Simulation summary

When BiTl2F5 (C2/c) is calculated with PBE, the ΔH_f is -2.10 eV atom⁻¹.

When AgHf (P4/nmm) (no spin) is calculated with r2SCAN, the ΔH_f is -0.08 eV atom⁻¹.

When Hg2Zn2OF6 (Fd-3m) is calculated with r2SCAN, the ΔH_f is -1.97 eV atom⁻¹.

When VO2 (Pbcn) is calculated with r2SCAN, the ΔH_f is -2.63 eV atom⁻¹. Experimentally, V2O4 (alpha, P21/c) has a formation enthalpy of -1427.2 kJ/mol (298 K).

When Mn6HfGe6 (Immm) is calculated with r2SCAN, the ΔH_f is -0.24 eV atom⁻¹.

We ran r2SCAN on Fe2KTe2 (Cmmm) and found that its ΔH_f is -0.46 eV atom⁻¹.

We ran r2SCAN+rVV10 on VRbSe2 (P-1) and found that its ΔH_f is -1.14 eV atom⁻¹.

We ran r2SCAN on Ca2SiO4 (P6_3mc) and found that its ΔH_f is -3.09 eV atom⁻¹. When Ca2SiO4 (phase not stated) is measured, the formation enthalpy is -538 kcal/mol (298 K).

We ran r2SCAN on EuAl2 (Fd-3m) and found that its ΔH_f is -0.44 eV atom⁻¹.

When FeSm3O6 (Cmc2_1) is calculated with r2SCAN+U, the ΔH_f is -3.32 eV atom⁻¹.

When CdAuNb4 (Cmmm) is calculated with r2SCAN, the ΔH_f is -0.08 eV atom⁻¹.

We ran PBE on YBiTe3 (R3m) and found that its ΔH_f is -0.82 eV atom⁻¹.

When Nb2AcCsO7 (P4/mmm) is calculated with HSE06, the ΔH_f is -2.95 eV atom⁻¹.

When TaLuO4 (P2_12_12) is calculated with HSE06, the ΔH_f is -3.27 eV atom⁻¹.

When CoNa2O3 (C2/m) is calculated with r2SCAN, the ΔH_f is -1.47 eV atom⁻¹.

We ran HSEsol on kesterite-type ZnCu2GeTe4 and found that its ΔH_f is -0.28 eV atom⁻¹.

When CsPbCl3 (R-3) is calculated with r2SCAN+rVV10, the ΔH_f is -1.78 eV atom⁻¹.

We ran r2SCAN+U on Mn3O10P2 (P-1) and found that its ΔH_f is -2.17 eV atom⁻¹.

We ran r2SCAN on AlPtU (P-62m) and found that its ΔH_f is -0.88 eV atom⁻¹.

When Cs2TeI6 (Fm-3m) is calculated with r2SCAN+rVV10, the ΔH_f is -0.95 eV atom⁻¹.

When ordered K1.5Na0.5O (R-3m) is calculated with HSE06, the ΔH_f is -1.00 eV atom⁻¹.

We ran r2SCAN on Co2Ni3Be (P4/mmm) and found that its ΔH_f is -0.14 eV atom⁻¹.

When LiBS2 (Fmmm) is calculated with r2SCAN, the ΔH_f is -0.83 eV atom⁻¹.

When Zn2Sc2C5N10 (C2/m) is calculated with r2SCAN+D4, the ΔH_f is -0.54 eV atom⁻¹.